DFT results

With DFT-HSE06, we obtain for the (100) facet of MgAg2Cu (I-4m2, no. 119) (film thickness 7.9 Å) an E_vac − E_F of 3.8 eV.
With WC, we obtain for the (100) facet of Ru3Ir (Pmmn, no. 59) (film thickness 8.5 Å) an E_vac − E_F of 5.3 eV.
With DFT-HSE06, we obtain for the (110) facet of CoB (I41/amd, no. 141) (film thickness 5.2 Å) an E_vac − E_F of 5.1 eV.
Calculations on the (100) surface of RhPt5 (Cmmm) (5.8 Å film) with HSE12 yield an E_vac − E_F of 5.7 eV.
Calculations on a (010) film of Pd6Cu5Ge (about 13 Å thick (on the ordered crystal's own axes), with Pt for the outermost Cu) with DFT-r2SCAN yield an E_vac − E_F of 5.6 eV.
With DFT-r2SCAN, we obtain for the (11-20) surface of GeC (P-6m2) (6.4 Å film) an E_vac − E_F of 4.8 eV.
Calculations on the (010) surface of Hf2TiMoN2 (Amm2) (3.7 Å film) with DFT-r2SCAN yield an E_vac − E_F of 3.8 eV.
With HSEsol, we obtain for the (110) facet of MnFe3CoNi (P4mm, no. 99) (film thickness 6.9 Å) (remark: doubtful) an E_vac − E_F of 4.6 eV.
Calculations on the (10-10) facet of Mg2LaAu4Zn (R-3m, no. 166) (film thickness 5.2 Å) with DFT-HSE06 yield an E_vac − E_F of 3.6 eV.
With HISS+SOC, we obtain for the (11-20) facet of WN2 (P6422, no. 181) (film thickness 9.7 Å) an E_vac − E_F of 5.6 eV.
Calculations on the (0001) facet of Au3Sb2 (P-3m1, no. 164) (film thickness 8.2 Å) with DFT-HSE06 (remark: doubtful) yield an E_vac − E_F of 4.1 eV.
Calculations on the (110) facet of MoRu2Ni2 (I4mm, no. 107) (film thickness 3.7 Å) with DFT-PBEsol yield an E_vac − E_F of 4.8 eV.
With DFT-HSE06, we obtain for the (110) facet of IrRh2Pt (P4/mmm, no. 123) (film thickness 3.8 Å) an E_vac − E_F of 5.6 eV.
With r2SCAN+SOC, we obtain for the (11-20) surface of HfZrB4 (P6/mmm) (4.7 Å film) an E_vac − E_F of 4.1 eV.
With DFT (LDA), we obtain for the (100) surface of SrAg2Bi2 (P4/nmm) (7.1 Å film) an E_vac − E_F of 4.0 eV.
Calculations on the (10-11) facet of Mg4Au2In (R-3m, no. 166) (film thickness 11.9 Å) with r2SCAN+SOC yield an E_vac − E_F of 3.8 eV.